Calculated properties

Compound	Space group	Functional	√⟨u_a²⟩ of N at 298 K [angstrom]	√⟨u_b²⟩ of N at 298 K [angstrom]	298 K rms displacement ⟨u_c²⟩^(1/2) of nitrogen atoms [angstrom]
In2AlN3	Cmc21	r²SCAN	0.068	0.069	0.072